DFT results

crystal	space group	case	lab value	method	remark	result
Al$_{3}$As$_{2}$GaSb$_{2}$	No. 160	substitutional Sn impurity at the As site (next to 4 Al), 1 out of 8	-	DFT-HSE06	-	computed widest gap near the Fermi level 0.301 eV; computed gap between filled and empty levels 0.000 eV
AuBaSn(11$\bar{2}$0) surface	No. 187	thickness t = 7.3 Å	-	DFT-r2SCAN	-	surface energy 0.69 J/m²
Al$_{6}$Cu$_{3}$Sr$_{2}$	No. 189	-	-	PET-MAD-S 1.6 (machine-learned potential)	-	formation energy -0.26 eV per atom
Al$_{2}$CuSe$_{4}$(101) surface	No. 121	thickness t = 14.3 Å	-	DFT-r2SCAN	-	mean distance to the nearest neighbour 2.358 Å; distance between the film's outermost nuclei 13.74 Å; shortest distance between two atoms 2.279 Å
Co$_{3}$Cr	No. 221	-	-	PBEsol+DMFT	-	largest lasting moment of a d shell in the paramagnet 0.556 μB; largest instantaneous moment of a d shell 2.114 μB
Ti10Ge3Si3	P-62m	neutral Ti vacancy (5-fold site), 32-atom cell	-	DFT-r2SCAN	-	mean outward shift of the defect site's first shell of neighbours -0.009 Å; largest shift of a host atom 0.075 Å
A15 SiTa$_{3}$	No. 223	-	SiTa3 (P42/n): formation enthalpy -36.9 kcal/mol (298 K)	DFT-PBEsol	-	formation energy -0.31 eV per atom
MoSnTi	No. 139	-	-	DFT-PBEsol	-	density of states within about 0.4 eV of the Fermi level 0.799 states/eV per atom
I$_{6}$Mg$_{2}$V	No. 12	two-dimensional (2D) nanosheet, 1 layer thick	-	HSE12	-	net magnetic moment 0.33 μB per atom
SnZr$_{2}$(001) surface	No. 62	thickness t = 9.1 Å	-	PET-MAD-S 1.6 (machine-learned potential)	-	surface energy 1.80 J/m²
CaIn$_{2}$Ir$_{4}$Sn$_{4}$	-	film with its surfaces parallel to the (001) planes, thickness t ≈ 14 Å (ordered-cell indices), Ge substitution at the outermost Sn sites	-	HSE12	-	density of states within about 0.2 eV of the Fermi level 0.337 states/eV per atom
MgPb2HgSe4	I-42m	-	-	DFT-PBEsol	-	mean electron effective mass 0.32 electron masses
GaIn$_{2}$SeTe$_{2}$	No. 5	substitutional S impurity at the Se site, 1 out of 5	-	DFT-r2SCAN	-	lattice constant a 7.364 Å; lattice constant b 12.65 Å; lattice constant c 4.251 Å; mean distance from the doped site to its 6 nearest neighbours 2.855 Å; change in volume per atom -0.595 %
GaIn$_{12}$Sn$_{3}$	No. 123	neutral Ga interstitial, vs. pure elements, 32 atoms/cell	-	DFT (LDA)	doubtful: it includes the strain energy of another functional's geometry	formation energy 0.11 eV
Rh$_{4}$Sc$_{2}$SnZn(10$\bar{1}$0) surface	No. 166	thickness t = 6.4 Å	-	DFT-HSE06	-	computed band gap 0.00 eV
Hf3Zr3AuSb2	P31m	As substituting for Sb, 1 in 6	-	DFT-r2SCAN	-	lattice constant a 7.703 Å; lattice constant c 3.778 Å; mean distance from the doped site to its 9 nearest neighbours 2.914 Å; change in volume per atom -1.314 %
CaSnZn(110) surface	No. 216	thickness t = 9.3 Å	-	optB88-vdW	doubtful	density of states within about 0.2 eV of the Fermi level 0.115 states/eV per atom
ScNi5Al4	P4/mmm	(110) surface, 8.2 Å film	-	DFT (LDA)	doubtful: it includes the strain energy of another functional's geometry	surface energy 1.85 J/m²
CdPo(110) surface	No. 216	thickness t = 11.8 Å	-	DFT-HSE06	-	computed band gap 1.17 eV
Nb$_{4}$Pd$_{7}$Pt$_{5}$	No. 8	-	-	DFT-r2SCAN	-	density of states within about 0.4 eV of the Fermi level 0.509 states/eV per atom; energy of mixing from NbPt3 and NbPd3 in the Pmmn structure -36.24 meV/atom
Nb2IrSi2	P4/mbm	-	-	PET-OMat-S (machine-learned potential)	without LO-TO splitting	highest zone-center phonon frequency 467 cm⁻¹
Cs2NpBr6	Fm-3m	(111) surface, 12.7 Å film	-	DFT-HSE06	-	electron affinity 3.83 eV
Si$_{2}$Ta$_{3}$V$_{3}$	No. 155	-	-	DFT-r2SCAN	-	formation energy -0.37 eV per atom
FeHf$_{2}$PdSb$_{2}$	No. 122	-	-	DFT-HSE06	-	computed band gap 1.19 eV
chalcopyrite AgInS$_{2}$	-	substitutional Hg impurity at the In site, 1 out of 10	-	SCAN+rVV10	doubtful: it includes the strain energy of another functional's geometry	substitution energy 2.18 eV
CuRhScSi$_{2}$	No. 119	neutral Cu-on-Rh antisite defect, supercell of 25 atoms	-	DFT-r2SCAN	-	density of states within about 0.4 eV of the Fermi level 0.475 states/eV per atom
Cl$_{2}$HfSTe	No. 8	-	-	r2SCAN+D3(BJ)	-	formation energy -1.48 eV per atom
SrCa4Bi2O2	Pmm2	-	-	SCAN	-	hole mass (harmonic mean over directions) 0.192 m_e; energy of mixing from Sr5Bi2O2 and Ca5Bi2O2 in the P4/mmm structure 10.85 meV/atom
Hf$_{2}$N$_{2}$Ti(001) surface	No. 12	thickness t = 22.5 Å	-	DFT-PBEsol	-	computed band gap 0.00 eV
AuLiP$_{2}$	No. 9	-	-	DFT-PBEsol	-	lattice constant a 6.364 Å; lattice constant b 9.453 Å; lattice constant c 5.351 Å
Hf3VFe8	R3m	neutral V-on-Hf antisite (next to 12 Fe, 1 Hf and 3 V), 36-atom cell, from the pure elements	-	DFT-PBEsol	doubtful	formation energy 0.85 eV
BaBr$_{2}$H$_{4}$O$_{2}$(001) surface	No. 15	thickness t = 7.6 Å	-	DFT-PBEsol	-	ionization potential 6.57 eV